compound & space group & case & functional & remark & result & experimental value \\
\hline
W5Co2Ni5 & C2/m & - & r2SCAN meta-GGA & - & near-Fermi-level density of states (DOS, window half-width ≈ 0.4 eV) 0.917 states/eV per atom & - \\
Sn$_{6}$S$_{5}$ & C2/m & - & TM & - & near-Fermi-level density of states (DOS, window half-width ≈ 0.4 eV) 0.302 states/eV per atom & - \\
C$_{4}$H$_{8}$N$_{2}$Se$_{4}$ & C2/m & - & rVV10 & - & near-Fermi-level density of states (DOS, window half-width ≈ 0.4 eV) 0.144 states/eV per atom & - \\
MgVN$_{2}$ & R$\bar{3}$m & collinear AFM, moments changing sign from one (11$\bar{2}$0) plane to the next & DFT (PBEsol) & - & near-Fermi-level density of states (DOS, window half-width ≈ 0.4 eV) 0.486 states/eV per atom; highest spin magnetic moment among all atomic sites 0.000 Bohr magnetons; energy relative to the ferromagnetically initialized configuration 0.03 meV per V atom & - \\
CoPd2Cu3Sn6 & P3m1 & - & DFT (PBEsol) & - & near-Fermi-level density of states (DOS, window half-width ≈ 0.4 eV) 0.460 states/eV per atom & - \\
Sc$_{6}$AsP$_{2}$Sb$_{3}$ & C2/m & -0.5% isotropic strain within the (010) plane & HSE06 hybrid DFT & - & near-Fermi-level density of states (DOS, window half-width ≈ 0.4 eV) 0.143 states/eV per atom; elastic strain energy 0.569 meV atom⁻¹; mean in-plane stress (negative in compression) -0.837 GPa & - \\
YCu2Ni2In & P-4m2 & - & mBEEF & - & near-Fermi-level density of states (DOS, window half-width ≈ 0.4 eV) 0.629 states/eV per atom & - \\
Co (cobalt) & P4$_{1}$32 & -1.2% isotropic strain within the (001) plane & r2SCAN meta-GGA & - & near-Fermi-level density of states (DOS, window half-width ≈ 0.4 eV) 0.895 states/eV per atom; spin polarization near the Fermi level -71.50 %; highest spin magnetic moment among all atomic sites 1.859 Bohr magnetons & unstrained Co (phase not stated): ordered moment = 1.71 μB (for Co, net of 3d and 4s parts, neutron diffraction) \\
MnFe$_{2}$Al$_{4}$ & R$\bar{3}$m & - & PBEsol+SOC & doubtful & near-Fermi-level density of states (DOS, window half-width ≈ 0.4 eV) 0.454 states/eV per atom; highest spin magnetic moment among all atomic sites 2.790 Bohr magnetons; maximum on-site orbital magnetic moment (absolute value) 0.036 Bohr magnetons & - \\
Ti$_{4}$CoNiAl$_{5}$ & Pm & -3% isotropic strain within the (010) plane & DFT-LDA & - & near-Fermi-level density of states (DOS, window half-width ≈ 0.4 eV) 0.606 states/eV per atom & - \\
TiV$_{2}$CrN$_{4}$ & P2/m & - & r2SCAN meta-GGA & doubtful & near-Fermi-level density of states (DOS, window half-width ≈ 0.4 eV) 0.405 states/eV per atom; spin polarization near the Fermi level 15.82 %; highest spin magnetic moment among all atomic sites 2.485 Bohr magnetons & - \\
HfRhPb & Pnma & - & HISS & - & near-Fermi-level density of states (DOS, window half-width ≈ 0.4 eV) 0.427 states/eV per atom & - \\
Cd$_{4}$Sn$_{3}$Se$_{2}$Te$_{5}$ & R3m & with the lattice vectors of Pb$_{4}$Sn$_{3}$Se$_{2}$Te$_{5}$ & DFT (PBEsol) & - & near-Fermi-level density of states (DOS, window half-width ≈ 0.4 eV) 0.259 states/eV per atom & - \\
CuPTe3 & P42/mnm & -0.75% biaxial strain in the (001) plane & r2SCAN meta-GGA & - & near-Fermi-level density of states (DOS, window half-width ≈ 0.4 eV) 0.461 states/eV per atom; elastic strain energy 0.673 meV atom⁻¹; mean in-plane stress (negative in compression) -0.541 GPa & - \\
Co$_{4}$Au & I4/m & collinear AFM, moments changing sign from one (001) plane to the next & HISS & - & near-Fermi-level density of states (DOS, window half-width ≈ 0.4 eV) 0.274 states/eV per atom; highest spin magnetic moment among all atomic sites 1.846 Bohr magnetons & - \\
Sb$_{3}$S$_{3}$O & P6$_{3}$/m & - & MS2 & doubtful & near-Fermi-level density of states (DOS, window half-width ≈ 0.4 eV) 0.270 states/eV per atom & - \\
La5YSb6 & C2/m & - & TM & - & near-Fermi-level density of states (DOS, window half-width ≈ 0.4 eV) 0.184 states/eV per atom & - \\
LaCuN$_{3}$ & R$\bar{3}$m & with the lattice vectors of LaCuO$_{3}$ & DFT (PBEsol) & - & near-Fermi-level density of states (DOS, window half-width ≈ 0.4 eV) 0.701 states/eV per atom & - \\
W2O5 & C2/c & -2% biaxial strain in the (001) plane & DFT (PBEsol) & - & near-Fermi-level density of states (DOS, window half-width ≈ 0.4 eV) 0.293 states/eV per atom; elastic strain energy 10.31 meV atom⁻¹; mean in-plane stress (negative in compression) -6.661 GPa & - \\
AgPtB & P$\bar{3}$m1 & uniaxial strain ε = -3% along [11$\bar{2}$0] & HSE06 hybrid DFT & doubtful: the cells may differ in a second way, such as a distortion that only some of them made, so their differences needn't come from the stated change & near-Fermi-level density of states (DOS, window half-width ≈ 0.4 eV) 0.307 states/eV per atom & - \\
IrCoCu2Al6 & P-3m1 & ordered P-3m1 structure with 33% unlike-atom pairs & HSEsol & - & near-Fermi-level density of states (DOS, window half-width ≈ 0.4 eV) 0.206 states/eV per atom & - \\
TaSi5Ge6 & C222 & - & GFN1-xTB (tight binding) & - & near-Fermi-level density of states (DOS, window half-width ≈ 0.4 eV) 0.573 states/eV per atom & - \\
Ti$_{2}$P & Pnma & - & AM05 & - & near-Fermi-level density of states (DOS, window half-width ≈ 0.4 eV) 0.789 states/eV per atom & - \\
Hf$_{3}$ZrSb$_{2}$As$_{2}$ & P$\bar{3}$m1 & P$\bar{3}$m1 ordering, 5% unlike pairs & r2SCAN meta-GGA & - & near-Fermi-level density of states (DOS, window half-width ≈ 0.4 eV) 0.272 states/eV per atom; relative energy E$_{rel}$ (reference: P3m1 ordering) 1.488 meV atom⁻¹ & - \\